formula  case  method  remark  result  expt.
ErSi on a 4H-SiC (000$\bar{1}$) substrate  -  r2SCAN with HSE06 band edges  this method failed its lab check; 4f levels left out  φ$_{Bn}$ 2.20 eV; φ$_{Bp}$ 0.93 eV  -
Si substituting for Ga at the Pt(001)/GaN(0001) interface  1.42×10¹⁴ cm⁻²  HSE06 hybrid DFT  a nearly equal site gives another shift; the reference site may not be converged; a lone dopant may differ; an idealized interface; the same calculation in r2SCAN failed its lab check on Si and Ge  ΔE$_{seg}$ (GaN bulk → interface) -1.47 eV  -
Zr (0001) on ThO$_2$ (111)  -  r2SCAN+rVV10  this method failed a lab check: a work of adhesion's change between two substrates  work of interfacial separation per unit area 1.57 J/m^2; work of adhesion W$_{ad}$ (at most 2γ_metal) 1.57 J/m^2; Young–Dupré contact angle 101 degrees  -
largely disordered LaRu/a-HfO$_2$ stack, with 7 O/nm² at the interface  -  r2SCAN meta-GGA  a learned potential made the glass  work function of the separated electrode 2.718 eV  -
Nd (0001) [P6$_3$/mmc]/BaS (100) [Fm$\bar{3}$m] interface  -  r2SCAN+rVV10  -  minimum atom–atom distance between film and substrate 2.85 angstrom; interfacial dipole 1.21 eV  -
Ni$_3$Sn$_4$ (100) [C2/m]/GaP (110) [F$\bar{4}$3m] interface  -  r2SCAN+rVV10  -  minimum atom–atom distance between film and substrate 2.20 angstrom; interfacial dipole -0.77 eV  -
YSi$_2$ (103) [I4$_1$/amd]/LaNbO$_4$ (010) [C2/c] interface  -  r2SCAN+rVV10  -  minimum atom–atom distance between film and substrate 1.69 angstrom; interfacial dipole 0.97 eV  -
single-layer MoS$_2$ channel with an a-Ga$_{0.7}$Ti$_{0.3}$ON$_{0.43}$ dielectric  -  r2SCAN with hybrid band edges  a learned potential made the glass; this method failed its lab check  E$_c$(Ga0.7Ti0.3ON0.43) - E$_c$(MoS2) 0.887 eV; E$_v$(MoS2) - E$_v$(Ga0.7Ti0.3ON0.43) 1.184 eV  -
MgAg (100) [Pm$\bar{3}$m]/TiSi (210) [Pnma] interface  -  r2SCAN+rVV10  -  interface separation energy 1.90 J/m^2; minimum atom–atom distance between film and substrate 2.43 angstrom; contact potential V$_c$ -0.22 eV  -
Os on Si(111)  -  r2SCAN with HSE06 band edges  -  φ$_{Bn}$ 0.56 eV; φ$_{Bp}$ 0.56 eV  Os on Si: Schottky barrier for electrons = 0.7 eV (300 K, n-type; average where reported values spread)
P4/mmm CoPt(100) on Ia-3 Ho2O3(110)  -  r2SCAN+rVV10 with HSE06 band edges  this method failed a lab check: a barrier's change between two metals on one substrate; 4f levels left out  φ$_{Bn}$ 1.84 eV; φ$_{Bp}$ 3.70 eV  -
MgV$_2$O$_6$ (10$\bar{1}$) [C2/m]/ZrO$_2$ (001) [P4$_2$/nmc] junction  -  r2SCAN+rVV10 with HSE06 band edges  -  E$_v$(MgV$_2$O$_6$) - E$_v$(ZrO$_2$) 0.06 eV; E$_c$(MgV$_2$O$_6$) - E$_c$(ZrO$_2$) -1.65 eV  -
PtGa$_2$ on a ZnO (000$\bar{1}$) substrate  -  r2SCAN with HSE06 band edges  this method failed its lab check  φ$_{Bn}$ 0.57 eV; φ$_{Bp}$ 1.93 eV  -
largely disordered CaPd/a-Al$_2$O$_3$ stack  -  r2SCAN meta-GGA  a learned potential made the glass  work function of the separated electrode 2.771 eV; work of separation with slabs frozen at the interface geometry 3.101 J/m^2  -
interface of Zn$_x$Cd$_{1-x}$Te (x = 0.75) with Hg$_{0.4375}$Cd$_{0.5625}$S$_{0.625}$Se$_{0.375}$, strained to Hg$_{0.6875}$Cd$_{0.3125}$Se (001)  -  HSE06 with spin–orbit coupling  -  E$_c$(Hg$_{0.4375}$Cd$_{0.5625}$S$_{0.625}$Se$_{0.375}$) - E$_c$(Zn$_{0.75}$Cd$_{0.25}$Te) -1.470 eV; E$_v$(Zn$_{0.75}$Cd$_{0.25}$Te) - E$_v$(Hg$_{0.4375}$Cd$_{0.5625}$S$_{0.625}$Se$_{0.375}$) 0.603 eV; calculated band gap of Zn$_{0.75}$Cd$_{0.25}$Te 1.724 eV; calculated band gap of Hg$_{0.4375}$Cd$_{0.5625}$S$_{0.625}$Se$_{0.375}$ 0.857 eV  -
R-3m Bi2Te2Se(0001) on Pnnm Bi2O2S(110)  -  r2SCAN+rVV10  -  interface separation energy 0.28 J/m^2; minimum atom–atom distance between film and substrate 3.24 angstrom; interfacial dipole 0.05 eV  -